First-principles data

Compound	Space group	Functional	Result
Sc6Mn2Ga	Immm	DFT-r2SCAN	nearest neighbours (Mn–Mn) 2.45 Å; nearest neighbours (Sc–Mn) 2.64 Å; nearest neighbours (Sc–Ga) 2.91 Å
C15H11N3O6	P-1	r²SCAN+rVV10	nearest neighbours (H–O) 1.02 Å; nearest neighbours (H–N) 1.04 Å; nearest neighbours (C–H) 1.08 Å; nearest neighbours (C–O) 1.22 Å; nearest neighbours (O–N) 1.22 Å; nearest neighbours (C–N) 1.33 Å
Ba2Ag3Zn2	Cmcm	DFT-r2SCAN	nearest neighbours (Zn–Zn) 2.65 Å; nearest neighbours (Ag–Zn) 2.73 Å; nearest neighbours (Ba–Ag) 3.30 Å
Cs3Rb3MnCl8	R-3m	r²SCAN+U+rVV10	nearest neighbours (Mn–Cl) 2.60 Å; nearest neighbours (Rb–Cl) 3.21 Å; nearest neighbours (Cs–Cl) 3.38 Å
Pt3Cu4Au2	C2/m	DFT-r2SCAN	nearest neighbours (Cu–Au) 2.63 Å; nearest neighbours (Cu–Cu) 2.63 Å; nearest neighbours (Pt–Cu) 2.64 Å
Cu2HfSe3	C2/m	DFT-r2SCAN	nearest neighbours (Cu–Se) 2.40 Å; nearest neighbours (Hf–Se) 2.55 Å
Ba4In2O	I41/amd	DFT-r2SCAN	nearest neighbours (Ba–O) 2.68 Å; nearest neighbours (In–In) 3.58 Å
Zr2CrNi9	P4/mmm	DFT-r2SCAN	nearest neighbours (Cr–Ni) 2.50 Å; nearest neighbours (Ni–Ni) 2.50 Å; nearest neighbours (Zr–Ni) 2.60 Å
Y5Zr	Amm2	DFT-r2SCAN	nearest neighbours (Y–Y) 3.46 Å; nearest neighbours (Y–Zr) 3.47 Å
NaTlPb2Br6	R3	r²SCAN+rVV10	nearest neighbours (Na–Br) 2.96 Å; nearest neighbours (Pb–Br) 2.98 Å; nearest neighbours (Tl–Br) 3.22 Å
CsLiUTe3	Cmcm	r²SCAN+rVV10	nearest neighbours (Li–Te) 2.74 Å; nearest neighbours (U–Te) 3.07 Å; nearest neighbours (Cs–Te) 3.81 Å
Lu2NBr3	C2/m	r²SCAN+rVV10	nearest neighbours (Lu–N) 2.18 Å; nearest neighbours (Lu–Br) 2.81 Å
VNiPt14	P4/mmm	DFT-r2SCAN	nearest neighbours (Ni–Pt) 2.71 Å; nearest neighbours (Pt–Pt) 2.71 Å; nearest neighbours (V–Pt) 2.71 Å
K2YNpTe4	P2/m	r²SCAN+rVV10	nearest neighbours (Y–Te) 3.11 Å; nearest neighbours (Np–Te) 3.16 Å; nearest neighbours (K–Te) 3.46 Å
KFeCr2O8	P-3	r²SCAN+U	nearest neighbours (Cr–O) 1.60 Å; nearest neighbours (Fe–O) 1.99 Å; nearest neighbours (K–O) 2.95 Å
NaTlCd2Br6	C2/c	r²SCAN+rVV10	nearest neighbours (Cd–Br) 2.55 Å; nearest neighbours (Na–Br) 2.87 Å; nearest neighbours (Tl–Br) 3.18 Å
C6H6AgClN4O4	P-1	r²SCAN+rVV10	nearest neighbours (N–H) 1.02 Å; nearest neighbours (C–H) 1.08 Å; nearest neighbours (C–N) 1.33 Å; nearest neighbours (C–C) 1.39 Å; nearest neighbours (O–Cl) 1.44 Å; nearest neighbours (Ag–N) 2.11 Å
Cu2AuSi	Pmm2	DFT-r2SCAN	nearest neighbours (Cu–Cu) 2.48 Å; nearest neighbours (Cu–Si) 2.48 Å; nearest neighbours (Au–Si) 2.62 Å
La3Pd6Sn5	Pmmn	DFT-r2SCAN	nearest neighbours (Pd–Sn) 2.64 Å; nearest neighbours (Pd–Pd) 2.81 Å; nearest neighbours (La–Pd) 3.09 Å
C6H3ClN2O5	P21	r²SCAN+rVV10	nearest neighbours (H–O) 1.00 Å; nearest neighbours (C–H) 1.08 Å; nearest neighbours (O–N) 1.22 Å; nearest neighbours (C–O) 1.31 Å; nearest neighbours (C–C) 1.38 Å; nearest neighbours (C–Cl) 1.72 Å
plutonium monoantimonide (PuSb)	P4/mmm	r²SCAN+rVV10	nearest neighbours (Pu–Sb) 3.28 Å
Ho5Ir3	P4/ncc	DFT-r2SCAN	nearest neighbours (Ho–Ir) 2.82 Å
Rb2NpBr4F2	C2/m	r²SCAN+U	nearest neighbours (Np–F) 2.09 Å; nearest neighbours (Np–Br) 2.81 Å; nearest neighbours (Rb–F) 2.93 Å
Pd14AgBi	P4/mmm	DFT-r2SCAN	nearest neighbours (Pd–Pd) 2.76 Å; nearest neighbours (Pd–Ag) 2.80 Å; nearest neighbours (Pd–Bi) 2.80 Å